{"formula": "As vacancy near the interface of pseudomorphic In0.5Al0.5As on In0.5Ga0.5As(001)", "case": "z = 5.1 Å into In0.5Al0.5As, with z = 0 at interface 1, site surrounded by 2 Al and 2 In nearest neighbours", "xc": "r2SCAN", "remark": "one site in one model; one charge is only metastable; the defect moves or rebonds away from this site; not converged with the cell's size; the same calculation in HSE06 missed its lab check", "trap energy E_T − E_V for the -1/-3 transition, with respect to the In0.5Ga0.5As valence band [eV]": 0.96}
{"formula": "C2H4(ads) on Ni2Al3(10-11) with Al termination", "xc": "r2SCAN+rVV10//rev-vdW-DF2", "remark": "the same calculation in rev-vdW-DF2 missed its lab check", "adsorption energy ΔE_ads (exothermic negative) [eV]": -1.77, "E_f (vs. CH4(g), H2(g)) [eV]": 0.85}
{"formula": "one Cd atom on free-standing graphene with a divacancy whose 4 rim atoms are alternately substituted by N and O", "xc": "HSE06+rVV10 on r2SCAN+rVV10 geometries", "remark": "not checked against measurements", "permeation barrier across the sheet, referenced to the landing site [eV]": 1.19}
{"formula": "fluorite CeO2", "case": "Be_Ce", "xc": "r2SCAN", "remark": "the spin is unsure", "number of unpaired spins in charge state +4": 2, "number of unpaired spins in charge state +3": 1, "number of unpaired spins in charge state +2": 0.0, "number of unpaired spins in charge state -2": 0.0, "local magnetic moment on the Be atom in charge state +4, within its PAW sphere [Bohr magnetons]": -0.01, "local magnetic moment on the Be atom in charge state +3, within its PAW sphere [Bohr magnetons]": -0.01}
{"formula": "amorphous indium gallium zinc oxide with an atomic ratio of In:Ga:Zn = 2:1:3", "case": "In atom (with a share of the trapped electrons; neighbours O at 2.16, 2.17, 2.25, 2.26 and 2.61 Å; nearest metal Zn at 2.62 Å; 2.06 Å from the defect) at an O vacancy (charge 0; the missing O was bonded to 2 In and 1 Zn; nearest metals Zn at 1.3 Å, In at 2.1 Å, In at 2.2 Å, Ga at 2.9 Å and Ga at 3.0 Å)", "xc": "r2SCAN ΔSCF", "remark": "not checked against measurements; a learned potential made the glass", "ΔBE(In 3d) relative to the In mean in the defect-free film [eV]": -0.57}
{"formula": "amorphous HfAl2O5", "case": "one triplet O2 molecule, at one cell's bottleneck, in a ring of 3 Al, 2 Hf and 5 O atoms, centred 1.55 Å from the nearest atom of the undisturbed glass, closest contact O to Al 2.09 Å", "xc": "transition-state theory on r2SCAN+rVV10", "remark": "not checked against measurements; a learned potential made the glass; bonds of the glass change; the search can miss sites where the gas takes an electron or reacts; for the intact gas, which may also react with the glass; the gas is partly an ion, which semilocal DFT favours; the barrier is only a lower bound for its path; a lower path may be missing; uncertain by an order of magnitude or more; a real film may be far more permeable", "log₁₀[P/(mol m⁻¹ s⁻¹ Pa⁻¹)] (that cell, dilute gas, 25 °C)": -74.9, "log₁₀[P/(mol m⁻¹ s⁻¹ Pa⁻¹)] (that cell, dilute gas, 200 °C)": -53.0, "log₁₀[P/(mol m⁻¹ s⁻¹ Pa⁻¹)] (that cell, dilute gas, 400 °C)": -41.9}
{"formula": "sinoite (Si2N2O)", "case": "O_N, total magnetization (μB): 0 for q = +1, 1 for q = 0", "xc": "r2SCAN", "remark": "one charge is never the lowest (negative U); one vibration describes it poorly; from an extrapolated curve; such values missed their lab check", "dimensionless Huang–Rhys coupling constant S for the defect relaxing in charge state 0 from its charge +1 geometry": 66}
{"formula": "amorphous La2Si2O7", "case": "reaction La-O + H2 → La-H + H-O of one molecule with one La-O bond, at one 2.36 Å bond picked for a low transition state and for a low product, with the attacked La bonded to 7 O, and the leaving O to 3 La at angles of 109° and 110° to the bond", "xc": "rev-vdW-DF2 on r2SCAN+rVV10 geometries", "remark": "the same calculation in r2SCAN+rVV10 missed its lab check on reaction energies; a learned potential made the glass; other bonds change too; the search is unsure in glasses with a metal; the attacked bond doesn't fully break", "reaction energy ΔE referenced to the isolated molecule and the bare glass, negative if favorable [eV]": -0.13}
{"formula": "reaction SiH3CH3* → CH3* + SiH3* on Si-terminated CoSi2(111) precovered with 3.4 acac per nm²", "case": "1.49 nm² cell, acac: acetylacetonate", "xc": "rev-vdW-DF2", "remark": "this method missed its lab check on clean surfaces' barriers; the layer has a lower arrangement that the search missed; the surface itself rearranges; the layer rearranges into a higher form than its reference, and a lower one may exist; the barrier may be too low, as DFT didn't follow the whole path", "E_TS relative to the gas-phase reactant [eV]": 1.60}
{"formula": "HCOOH* on Mo(321) at an acac precoverage of 1.8 nm⁻²", "case": "1.67 nm² cell, acac: acetylacetonate", "xc": "r2SCAN+rVV10//rev-vdW-DF2", "remark": "the same calculation in rev-vdW-DF2 missed its lab check on clean surfaces; the layer has a lower arrangement that the search missed; the clean surface's cell may differ in width", "change in adsorption energy relative to the clean surface (positive = weaker binding) [eV]": -0.02}
{"formula": "HfZrO4", "sg": "Pc", "case": "N_O–Ti_Hf, polar orthorhombic phase, Hf and Zr in alternate (001) planes, charge +3, on the O site with 2 Hf at 2.04 to 2.13 Å and 1 Zr at 2.17 Å, atom: O with 1 N at 1.45 Å, 1 Ti at 1.99 Å, 1 Zr at 2.42 Å and 1 Hf at 2.77 Å, 1.5 Å from the defect", "xc": "PBEsol ΔSCF on r2SCAN geometries", "remark": "such values missed their lab check", "oxygen 1s core-electron binding energy minus its value at the same site in the defect-free lattice [eV]": 2.75, "O 1s core-level binding energy shift relative to the average over O sites in the perfect crystal [eV]": 2.52}
{"formula": "clean (110) facet of RuO2", "case": "ordered monolayer of the sulfonic acid C6H6O3S (R-SO3H → RSO3* + H*, R = phenyl, H* on a surface anion), 2.55 molecules/nm², 1 per cell", "xc": "BEEF-vdW on rev-vdW-DF2 geometries", "remark": "not checked against measurements; r2SCAN+rVV10's magnetism here may be an artefact", "bare-surface work function Φ_0 [eV]": 5.78}
{"formula": "amorphous In-Ga-O with In:Ga = 2:1", "case": "In atom (with a share of the trapped electrons; neighbours O at 2.12, 2.19, 2.25 and 2.57 Å; nearest metal In at 2.81 Å; 5.16 Å from the defect) at interstitial H (charge -1; as a hydroxyl; nearest metals Ga at 2.4 Å, In at 2.6 Å, Ga at 2.8 Å, In at 3.0 Å and In at 3.1 Å)", "xc": "r2SCAN", "remark": "such values missed their lab check, which had only other elements; a learned potential made the glass; metals trap two of the electrons, and in HSE06 such forms are almost never as stable as charge +1", "nuclear quadrupole interaction constant C_Q(¹¹⁵In) [MHz]": -412, "quadrupole asymmetry parameter η": 0.25}
{"formula": "otherwise hydrogen-terminated Si(110) surface", "case": "reaction Si3H8(g) → Si2H5* + SiH3* (dissociative adsorption) at two top atoms that face each other across a trough (bare Si and bare Si), 1.25 nm² surface cell", "xc": "r2SCAN+rVV10", "product r(Si–Si), min of 2 new bonds [Å]": 2.36, "Si–Si interatomic distance in the product geometry, longer of the two new bonds [Å]": 2.36}
{"formula": "thermal Ru ALD on a Ru(10-11) substrate (precursor: Ru(C2H5)Cp(CO)2, first co-reactant: O2, second co-reactant: H2)", "case": "doses: 10 Pa for 2 s then 100 Pa for 10 s then 100 Pa for 10 s, with 5 s purges", "xc": "a mean-field microkinetic model on rev-vdW-DF2 (worse than guessing on published processes)", "remark": "this model missed its lab check; the model has no sink for the precursor's carbon, so any that stays limits growth; saturation is unsure, as dense layers rebuild the surface; self-limited growth", "net growth per cycle of ruthenium at a deposition temperature of 200 °C [atoms/nm²]": 2.1, "net growth per cycle of ruthenium at a deposition temperature of 300 °C [atoms/nm²]": 3.1, "net growth per cycle of ruthenium at a deposition temperature of 400 °C [atoms/nm²]": 3.3}
{"formula": "initial intermediate in aqueous-phase Ge–O bond breaking by H3PO4 in the Ge(OH)3–OGe(OH)3 cluster model of GeO2", "case": "6 further explicit waters, etchant at 1 mol/L, associative path; at this point: adduct", "xc": "ωB97M-V/SMD//B3LYP-D4", "Ge-O WBO (bond to leaving group)": 0.68, "IAO partial charge of the central Ge [e]": 1.73, "charge of the departing O atom in the intrinsic atomic orbital basis [e]": -0.91}
{"formula": "RuO4 adsorbed on Ge(100)-(2×1), with one OH and one H on each dimer, and every OH on the same side of the row", "case": "coverage 0.78 per nm², reacted: RuO4H (with H from the surface, on Ge)", "xc": "RPBE-D3//r2SCAN+rVV10", "remark": "not checked against measurements; other products may be lower", "energy of reactive adsorption from the gas phase, negative for exothermic adsorption [eV]": -2.71}
{"formula": "the gas-phase reaction Ru(C2H5)Cp(CO) + Si(NH2)(OSiH3)3 → RuH(NHSi(OSiH3)3)(C2H5)Cp(CO)", "case": "second reactant: a molecular model of an amino group on oxide; surface modeled: silicon oxynitride", "xc": "ωB97M-V//ωB97X-D3(BJ)", "remark": "not checked against measurements", "enthalpy of the singlet transition state relative to the separated reactants at 298 K [kJ/mol]": 64.1}
{"formula": "corundum (Al2O3)", "case": "Hg_Al, charge 0, spin 1/2, about C1 symmetry, nucleus: O with 3 Al at 1.80 to 1.92 Å and 1 Hg at 2.09 Å, 2.83 Å from the atom with the most spin", "xc": "HSE06", "principal component of A(¹⁷O) with the smallest absolute value [MHz]": 4.54, "¹⁷O HFC principal value A_ii (second largest in magnitude) [MHz]": 4.69, "largest-magnitude principal value of the ¹⁷O hyperfine tensor [MHz]": -16.6, "core contribution to the ¹⁷O Fermi contact term [MHz]": 5.51}
{"formula": "non-crystalline GaF3", "case": "reaction Ga(NH3)2* + 3 F* → Ga vacancy + GaF3(NH3)2(g) at a top Ga atom (originally bonded to 5 F), 1.39 nm² surface cell", "xc": "r2SCAN+rVV10", "remark": "not checked against measurements; one site of one small amorphous model", "energy required for desorption of the etch product [eV]": 3.96}
{"formula": "the reaction Ni(Me-amd)* → Ni* + Me-amd* on Si-terminated NiSi2(111) precovered with 5.2 CH3 per nm²", "case": "1.15 nm² cell, Me-amd: N,N'-dimethylacetamidinate", "xc": "rev-vdW-DF2", "remark": "this method puts whole depositions too far uphill", "energy change of the surface reaction, each species adsorbed on its own [eV]": 0.23}
{"formula": "wurtzite GaN", "sg": "P63mc", "case": "F_N–Mn_Ga, charge +2, spin 2, about Cs symmetry, nucleus: N with 1 Mn at 1.92 Å and 3 Ga at 1.97 to 1.98 Å, 1.92 Å from the atom with the most spin", "xc": "HSE06", "isotropic ¹⁴N hfcc [MHz]": -3.15, "nitrogen-14 anisotropic hyperfine parameter (A∥ − a)/2 [MHz]": -1.64, "¹⁴N nuclear quadrupole coupling constant [MHz]": 1.01, "η": 0.13, "Voronoi spin population of the atom [electrons]": -0.071, "s-projected spin magnetization within the atom's PAW sphere [electrons]": -0.006}
{"formula": "the gas-phase protolysis Ga(C2H5)3 + CH3C(O)OH → Ga(CH3C(O)O)(C2H5)2 + C2H6", "xc": "ωB97M-V//ωB97X-D3(BJ)", "Eckart tunneling correction factor for the highest transition state at 100 °C": 1, "Eckart tunneling correction factor for the highest transition state at 200 °C": 1, "Eckart tunneling correction factor for the highest transition state at 300 °C": 1, "Eckart tunneling correction factor for the highest transition state at 400 °C": 1}
{"formula": "Al vacancy near the interface of pseudomorphic Al0.25Ga0.75N on GaN(0001)", "case": "1.0 Å into the Al0.25Ga0.75N from interface 2, the N face, (000-1), of GaN against Al0.25Ga0.75N, at a site bonded to 4 N, Fermi level at the VBM of GaN, against fcc Al", "xc": "HISS", "remark": "one site in one model; a hybrid's energy for a metal is a doubtful reference; not checked against measurements", "formation energy of the 0 charge state [eV]": 10.09, "formation energy of the -1 charge state [eV]": 11.69, "formation energy of the -2 charge state [eV]": 13.90, "formation energy of the -3 charge state [eV]": 16.54}
{"formula": "hydroxylated wurtzite ZnO(0001) surface with 5.6 OH per nm² in bridge sites", "case": "surface O atom (bonded to H and 2 Zn; accepting an H bond from O; 0.2 Å above the adsorbate-free surface's top heavy atom; one of 2 alike) beside reacted GaEt3 (split into C4H10Ga (on O) and C2H5 (on Zn)), adsorption density 0.92 nm⁻²", "xc": "r2SCAN ΔSCF on r2SCAN+rVV10 geometries", "remark": "its lab check passed, but had no case like this; the slab has an unscreened polarization field; the slab's own field lowers the top's lines by roughly 0.2 eV against the substrate's; other products may be lower", "O 1s BE (vs. E_vac of the adsorbate-free surface, one-point calibration to experiment) [eV]": 534.48, "XPS chemical shift of O 1s from the substrate component [eV]": 1.21, "O 1s initial-state shift vs. the substrate line [eV]": 0.20}
{"formula": "freestanding ZrO2 membrane with (110) faces and 6 cation layers, derived from the tetragonal P42/nmc polymorph", "case": "indices for (a, b, c) = (3.6, 3.6, 5.2) Å, 1 HCl(ads) per 26 Å² on each side", "xc": "HSE06 on r2SCAN+rVV10 geometries", "remark": "not checked against measurements; it may have no barrier to the lower form; sensitive to the arrangement of H; only metastable", "abs(E_vac(top face) − E_vac(bottom face)) [eV]": 0.14}
{"formula": "amorphous indium gallium zinc oxide with an atomic ratio of In:Ga:Zn = 2:3:1", "case": "Ga atom (bonded to 4 O; to 5 O without the defect; 2.40 Å from the defect) at an O vacancy (charge 0; the missing O was bonded to 1 In and 2 Ga; nearest metals In at 1.3 Å, Ga at 1.8 Å, Ga at 2.4 Å, In at 3.3 Å and Zn at 3.5 Å)", "xc": "HSE06 on r2SCAN geometries", "remark": "such values missed their lab check; a learned potential made the glass", "⁷¹Ga C_Q [MHz]": 25.9}
{"formula": "amorphous indium gallium zinc oxide with an atomic ratio of In:Ga:Zn = 1:4:1", "case": "O atom (neighbours Ga at 1.83 Å (which has 4 O), Ga at 1.88 Å (5 O), Ga at 1.95 Å (5 O)), quenched, defect-free, sample ID 4, 1 eV broadening applied, energy calibrant: measured ZnO peak", "xc": "LAK with a full core hole on r2SCAN geometries", "remark": "not checked against measurements; a learned potential made the glass", "oxygen K-edge photoabsorption cross section at peak 1 of 2 [Mb]": 0.86, "peak absorption cross section at the oxygen K edge (2nd peak out of 2) [Mb]": 0.82}
{"formula": "Mo2C", "sg": "Pbcn", "case": "O_i, ground-state interstitial configuration, 4 Mo nearest neighbours of O, C host atoms displaced from ideal positions, μ_O from O2 gas", "xc": "r2SCAN", "remark": "not checked against measurements; the lowest interstitial has a host atom off its site, which may take a high barrier to reach; in the undisturbed crystal it would dissolve less, bind to vacancies more strongly and perhaps move faster", "heat of solution without zero-point correction [eV]": -0.47, "ZPE-corrected solution energy [eV]": -0.41}
{"formula": "As vacancy in the interface region of Al2O3 on As-terminated In0.5Ga0.5As(001)", "case": "interface 1 (Al2O3 on the upper As-terminated (001) face of In0.5Ga0.5As), 3.8 Å into In0.5Ga0.5As, bonded to 2 Ga + 2 In", "xc": "HSE06", "remark": "one site in one model; a metastable level; includes a wider rearrangement of the stack; not converged with the cell's size; this method missed its lab check", "trap energy E_T − E_V for the 0/-1 transition, with respect to the In0.5Ga0.5As valence band [eV]": 0.37, "E_CBM(In0.5Ga0.5As) − ε(0/-1) [eV]": 0.15, "(0/-1) charge transition level above the a-Al2O3 VBM [eV]": 4.44, "(0/-1) charge transition level below the CBM of amorphous Al2O3 [eV]": 1.00}
{"formula": "amorphous Ga-Zn-O with Ga:Zn = 1:5", "case": "O atom (bonded to 4 Zn; 2.71 Å from the defect) at interstitial H (charge -1; as H on metal; nearest metals Zn at 1.6 Å, Zn at 1.8 Å, Zn at 3.1 Å, Zn at 3.2 Å and Ga at 3.3 Å)", "xc": "LAK on r2SCAN geometries", "remark": "such values missed their lab check; a learned potential made the glass; usually not the lowest form at this charge", "¹⁷O quadrupole coupling constant (C_Q) [MHz]": -1.78}
{"formula": "O interstitial near the amorphous HfO2/amorphous InGa3Zn2O8 interface", "case": "located 1.1 Å inside the amorphous InGa3Zn2O8 layer from interface 1, coordinated by 1 Hf + 1 O at charge +2 and by 1 Ga + 1 Hf + 1 In at charge -2", "xc": "HSE06", "remark": "one site in one model; includes a wider rearrangement of the stack; not converged with the cell's size; this method missed its lab check", "Hubbard U of the defect level, U_eff, with q = 0 as the middle charge state [eV]": 0.90, "Hubbard U of the defect level, U_eff, with q = -1 as the middle charge state [eV]": -1.15}